DFT results

DFT (r2SCAN) predicts that Zr5Al2C3 in R-3m has a DOS near EF (about ±0.4 eV) of 0.307 states/eV per atom.